Computed values

r2SCAN+rVV10 gives indium substituting for silicon in Heusler MnFe2Si (on 1 of 8 sublattice sites) (remark: doubtful: the run may have ended in a false, metastable or unconverged electronic or spin state) a DOS near EF (about ±0.4 eV) of 0.940 states/eV per atom, a near-EF spin polarization of -26.64 %, a net spin magnetic moment per cell of 48.37 Bohr magnetons and a largest on-site spin moment of 2.618 Bohr magnetons.
r2SCAN gives hafnium substituting for tantalum (next to 2 Mo, 2 Ta and 4 W) in Ta3W3Mo2 (Amm2, no. 38) (on 1 of 12 sublattice sites) a DOS near EF (about ±0.4 eV) of 0.632 states/eV per atom.
v2-sregTM gives a neutral vanadium vacancy in VHf2TaC4 (R-3m, no. 166) (32-atom simulation cell) a DOS near EF (about ±0.4 eV) of 0.301 states/eV per atom.
HISS gives platinum substituting for germanium in orthorhombic copper germanium selenide (Imm2, no. 44) (on 1 of 5 sublattice sites) a DOS near EF (about ±0.4 eV) of 0.135 states/eV per atom.
PBEsol gives a neutral silver vacancy in Zr4CoAg (P4/mmm, no. 123) (24-atom simulation cell) a DOS near EF (about ±0.4 eV) of 0.864 states/eV per atom, a near-EF spin polarization of -6.87 %, a net spin magnetic moment per cell of 2.166 Bohr magnetons and a largest on-site spin moment of 0.657 Bohr magnetons.
PBEsol predicts that a neutral cobalt-on-indium antisite (8-fold site) in CoAuIn3 (P3m1, no. 156) (30-atom simulation cell) (remark: doubtful: the average over energy may be far from the value at the Fermi level itself, and can even change the other way) has a DOS near EF (about ±0.4 eV) of 0.532 states/eV per atom.
r2SCAN+D3(BJ)+SOC predicts that PtZn7Ag (Fmm2, no. 42) has a DOS near EF (about ±0.4 eV) of 0.237 states/eV per atom.
r2SCAN gives lead substituting for aluminum in IrCuAl2 (Fm-3m, no. 225) (on 1 of 16 sublattice sites) a DOS near EF (about ±0.4 eV) of 0.361 states/eV per atom.
LDA gives In substituting for Al (site 3 of 4) in Ag2Cu3Al2 (P3m1) (25% In) a DOS near EF (about ±0.4 eV) of 0.252 states/eV per atom.
PBEsol gives HfMoN (P3m1, no. 156) a DOS near EF (about ±0.4 eV) of 0.341 states/eV per atom.
r2SCAN+rVV10 gives cadmium substituting for thallium in Li5Tl2 (R-3m, no. 166) (on 1 of 8 sublattice sites) a DOS near EF (about ±0.4 eV) of 0.334 states/eV per atom.
rev-vdW-DF2 gives ScHf2Rh4Zn (R-3m, no. 166) a DOS near EF (about ±0.4 eV) of 0.561 states/eV per atom.
PBEsol predicts that neutral boron in an interstitial position in Zr6CoAs2 (P31m, no. 157) (27-atom simulation cell) has a DOS near EF (about ±0.4 eV) of 0.723 states/eV per atom.
r2SCAN+rVV10 predicts that platinum substituting for rhodium (site 3 of 3) in Ru5Rh3Co4 (P3m1, no. 156) (dopant: Pt, 11.1%) has a DOS near EF (about ±0.4 eV) of 0.970 states/eV per atom, a near-EF spin polarization of -15.26 %, a net spin magnetic moment per cell of 22.81 Bohr magnetons and a largest on-site spin moment of 2.051 Bohr magnetons.
HSE06 gives a neutral silver-on-gold antisite in Au3Ag7Sn (P3m1, no. 156) (33-atom simulation cell) a DOS near EF (about ±0.4 eV) of 0.239 states/eV per atom.
PBEsol predicts that TiCo2NiSi2 (Pmn2_1, no. 31) has a DOS near EF (about ±0.4 eV) of 0.771 states/eV per atom.
r2SCAN predicts that ordered Mg7In0.5Ga0.5 (P4/mmm, no. 123) (remark: doubtful) has a DOS near EF (about ±0.4 eV) of 0.347 states/eV per atom.
HISS gives Hf3Ta2NbN6 (P3m1, no. 156) a DOS near EF (about ±0.4 eV) of 0.222 states/eV per atom.
optPBE-vdW predicts that fluorine substituting for sulfur in 1T-vanadium disulfide (dopant: F, 25%) has a DOS near EF (about ±0.4 eV) of 0.714 states/eV per atom, a near-EF spin polarization of 57.97 %, a net spin magnetic moment per cell of 2.515 Bohr magnetons and a largest on-site spin moment of 1.852 Bohr magnetons.
r2SCAN+D3(BJ)-ATM gives a neutral antimony vacancy in AlSbSe4 (C2/m, no. 12) (36-atom simulation cell) a DOS near EF (about ±0.4 eV) of 0.194 states/eV per atom.
LDA gives Cd substituting for Bi in Zr6BiSb (Pm-3) (1 in 4) a DOS near EF (about ±0.4 eV) of 1.332 states/eV per atom.
LDA predicts that molybdenum substituting for cobalt in CoNiSi (Pnma, no. 62) (dopant: Mo, 25%) has a DOS near EF (about ±0.4 eV) of 0.964 states/eV per atom, a near-EF spin polarization of -13.95 %, a net spin magnetic moment per cell of 1.418 Bohr magnetons and a largest on-site spin moment of 0.547 Bohr magnetons.
vdW-DF3-opt2 gives neutral hydrogen in an interstitial position in Y4ZnN3 (P6_3/mmc, no. 194) (48-atom simulation cell) a DOS near EF (about ±0.4 eV) of 0.420 states/eV per atom.
MS-PBEl predicts that molybdenum substituting for titanium (site 1 of 2) in Ni3Ti-type TiPt3 (on 1 of 8 sublattice sites) has a DOS near EF (about ±0.4 eV) of 0.570 states/eV per atom.
r2SCAN predicts that a neutral titanium vacancy in ordered Zr2.5Ti0.5Zn2 (P4/mmm, no. 123) (40-atom simulation cell) has a DOS near EF (about ±0.4 eV) of 0.784 states/eV per atom.
r2SCAN+D3(BJ) gives a neutral In vacancy (next to 10 In and 2 Y) in YIn7 (Fm-3m) (32-atom cell) a DOS near EF (about ±0.4 eV) of 0.478 states/eV per atom.
OFR2 predicts that a neutral nickel-on-bismuth antisite in NiPtBi2O8 (P2/m, no. 10) (24-atom simulation cell) has a DOS near EF (about ±0.4 eV) of 0.501 states/eV per atom, a near-EF spin polarization of -7.30 %, a net spin magnetic moment per cell of 4.265 Bohr magnetons and a largest on-site spin moment of 1.233 Bohr magnetons.
r2SCAN+SOC gives La substituting for Zr (6-fold site) in Zr3AlC2 MAX phase (P63/mmc) (1 in 24) a DOS near EF (about ±0.4 eV) of 0.275 states/eV per atom.
MS-B86bl predicts that hafnium substituting for zirconium (site 1 of 2) in Zr3Ir2NiZnAl2 (Cm, no. 8) (on 1 of 9 sublattice sites) has a DOS near EF (about ±0.4 eV) of 0.563 states/eV per atom.
SG4 predicts that ordered La3In0.75Ga0.25 (P4/mmm, no. 123) has a DOS near EF (about ±0.4 eV) of 1.265 states/eV per atom.
HSE06 predicts that palladium substituting for copper in LaCu2Al3 (P6/mmm, no. 191) (on 1 of 18 sublattice sites) has a DOS near EF (about ±0.4 eV) of 0.244 states/eV per atom.
PBEsol gives Mo3Co (Pm-3n, no. 223) a DOS near EF (about ±0.4 eV) of 1.103 states/eV per atom, a near-EF spin polarization of -16.05 % and a largest on-site spin moment of 1.055 Bohr magnetons.